DFT results

CH3 at Al-terminated ZrAl3(110) (D0₂₃ phase) was studied in detailed balance with unit sticking on rev-vdW-DF2 (remark: this method missed its lab check on binding energies), where its log₁₀ of the desorption rate coefficient in s⁻¹ at 200 °C equals -6.6, its log₁₀ of the desorption rate coefficient in s⁻¹ at 300 °C equals -2.8 and its log₁₀ of the desorption rate coefficient in s⁻¹ at 400 °C equals -0.2.
Within detailed balance with unit sticking on rev-vdW-DF2, AlCpCl2 adsorbed on Al/Cu-terminated θ-CuAl2(101) (remark: this method missed its lab check on binding energies) is found to have a log₁₀ of the desorption rate coefficient in s⁻¹ at 200 °C of -0.1, a log₁₀ of the desorption rate coefficient in s⁻¹ at 300 °C of 2.8 and a log₁₀ of the desorption rate coefficient in s⁻¹ at 400 °C of 4.9.
Within detailed balance with unit sticking on r2SCAN+rVV10//rev-vdW-DF2, TiCl3/Ti5Si3(0001) with mixed Si/Ti termination (remark: the same calculation in rev-vdW-DF2 missed its lab check on binding energies; run without spin, with rev-vdW-DF2's change with spin added; the program warned about an electronic state) is found to have a log₁₀ of the desorption rate coefficient in s⁻¹ at 200 °C of -27.6, a log₁₀ of the desorption rate coefficient in s⁻¹ at 300 °C of -19.7 and a log₁₀ of the desorption rate coefficient in s⁻¹ at 400 °C of -14.2.
Within detailed balance with unit sticking on optB88-vdW//rev-vdW-DF2, CH3C(CH2)NH2/Pt(111) (remark: the same calculation in rev-vdW-DF2 missed its lab check on binding energies) is found to have a log₁₀ of the desorption rate coefficient in s⁻¹ at 200 °C of -1.2, a log₁₀ of the desorption rate coefficient in s⁻¹ at 300 °C of 2.4 and a log₁₀ of the desorption rate coefficient in s⁻¹ at 400 °C of 4.8.
Within detailed balance with unit sticking on optB88-vdW//rev-vdW-DF2, CH3OH adsorbed on Ir(100) (remark: the same calculation in rev-vdW-DF2 missed its lab check on binding energies) is found to have a log₁₀ of the desorption rate coefficient in s⁻¹ at 200 °C of 8.5, a log₁₀ of the desorption rate coefficient in s⁻¹ at 300 °C of 9.8 and a log₁₀ of the desorption rate coefficient in s⁻¹ at 400 °C of 10.6.
Within detailed balance with unit sticking on r2SCAN+rVV10//rev-vdW-DF2, Mo(N(CH3)2)4 adsorbed on Si-terminated tetragonal MoSi2(112) (remark: the same calculation in rev-vdW-DF2 missed its lab check on binding energies; some starts fell apart, so it may be short-lived) is found to have a log₁₀ of the desorption rate coefficient in s⁻¹ at 200 °C of -11.5, a log₁₀ of the desorption rate coefficient in s⁻¹ at 300 °C of -5.5 and a log₁₀ of the desorption rate coefficient in s⁻¹ at 400 °C of -1.3.
SiH2(CH3)2/W(110) was studied in detailed balance with unit sticking on optB88-vdW//rev-vdW-DF2 (remark: the same calculation in rev-vdW-DF2 missed its lab check on binding energies), where its log₁₀ of the desorption rate coefficient in s⁻¹ at 200 °C equals -5.7, its log₁₀ of the desorption rate coefficient in s⁻¹ at 300 °C equals -1.8 and its log₁₀ of the desorption rate coefficient in s⁻¹ at 400 °C equals 0.9.
N2H4/Rh(100) was studied in detailed balance with unit sticking on optB88-vdW//rev-vdW-DF2 (remark: the same calculation in rev-vdW-DF2 missed its lab check on binding energies), where its log₁₀ of the desorption rate coefficient in s⁻¹ at 200 °C equals 0.3, its log₁₀ of the desorption rate coefficient in s⁻¹ at 300 °C equals 3.2 and its log₁₀ of the desorption rate coefficient in s⁻¹ at 400 °C equals 5.2.
Within detailed balance with unit sticking on rev-vdW-DF2, Ni(CH2CHCH2)Cp adsorbed on Ni/Si-terminated NiSi(010) (axes b < a < c) (remark: this method missed its lab check on binding energies) is found to have a log₁₀ of the desorption rate coefficient in s⁻¹ at 200 °C of -9.0, a log₁₀ of the desorption rate coefficient in s⁻¹ at 300 °C of -4.1 and a log₁₀ of the desorption rate coefficient in s⁻¹ at 400 °C of -0.7.
Within detailed balance with unit sticking on optB88-vdW//rev-vdW-DF2, ScCp3 adsorbed on Sc/Si-terminated ScSi(010) (axes c < a < b) (remark: the same calculation in rev-vdW-DF2 missed its lab check on binding energies; an adsorbate's ring lies on the surface, and has nearly left its metal) is found to have a log₁₀ of the desorption rate coefficient in s⁻¹ at 200 °C of -4.3, a log₁₀ of the desorption rate coefficient in s⁻¹ at 300 °C of -0.4 and a log₁₀ of the desorption rate coefficient in s⁻¹ at 400 °C of 2.3.
Within detailed balance with unit sticking on r2SCAN+rVV10//rev-vdW-DF2, TaH3Cp2 adsorbed on N-terminated ε-TaN(10-11) (remark: the same calculation in rev-vdW-DF2 missed its lab check on binding energies; an adsorbate's ring lies on the surface, and has nearly left its metal) is found to have a log₁₀ of the desorption rate coefficient in s⁻¹ at 200 °C of -23.1, a log₁₀ of the desorption rate coefficient in s⁻¹ at 300 °C of -15.9 and a log₁₀ of the desorption rate coefficient in s⁻¹ at 400 °C of -10.8.
Ni(Me-amd)2 adsorbed on Al-terminated Ni2Al3(10-11) (Me-amd: N,N'-dimethylacetamidinate) was studied in detailed balance with unit sticking on rev-vdW-DF2 (remark: this method missed its lab check on binding energies; some starts fell apart, so it may be short-lived), where its log₁₀ of the desorption rate coefficient in s⁻¹ at 200 °C equals -35.3, its log₁₀ of the desorption rate coefficient in s⁻¹ at 300 °C equals -25.4 and its log₁₀ of the desorption rate coefficient in s⁻¹ at 400 °C equals -18.4.
Within detailed balance with unit sticking on r2SCAN+rVV10//rev-vdW-DF2, Al(CH3CH(CH2)CH3)2(Me-amd) adsorbed on Al/Cu-terminated η2-CuAl(001) (axes b < c < a) (Me-amd: N,N'-dimethylacetamidinate) (remark: the same calculation in rev-vdW-DF2 missed its lab check on binding energies; some starts fell apart, so it may be short-lived) is found to have a log₁₀ of the desorption rate coefficient in s⁻¹ at 200 °C of 0.2, a log₁₀ of the desorption rate coefficient in s⁻¹ at 300 °C of 4.1 and a log₁₀ of the desorption rate coefficient in s⁻¹ at 400 °C of 6.7.